DFT results

With HSE06@PBE, we obtain for the (010) surface of Al2GeSiO7 (Cm) (11.8 Å film) a valence band maximum below the vacuum level of 8.50 eV.
Calculations on an atomically thin sheet of orthorhombic boron monoarsenide (Fmm2, #42) (layer count 3) with r2SCAN yield a valence band maximum below the vacuum level of 4.90 eV.